Calculated properties

AsMn₂O₆Sb (space group No. 160) / PBE / a 5.592 Å / c-axis length 14.62 Å / density 5.066 g/cm3 / average nearest-neighbor distance 1.926 Å
LaO₃Y (space group No. 156), (0001) biaxial strain, ε = -1.2% / PET-OMat-S (machine-learned potential) / cell volume per atom 15.1 Å³ per atom
wurtzite BP, (0001) biaxial strain, ε = +2% / GFN1-xTB (tight binding) / E_strained − E_unstrained 12.21 meV atom⁻¹ / mean in-plane normal stress in the tension-positive convention 7.848 GPa
Hf2TiCN2 (space group P3m1), -0.5% biaxial strain in the (11-20) plane / PBE / a 3.180 Å / c-axis length 7.683 Å / density 10.93 g/cm3 / average nearest-neighbor distance 2.208 Å / shortest center-to-vertex distance in the N coordination polyhedron 2.205 Å / maximum first-shell bond length around nitrogen 2.324 Å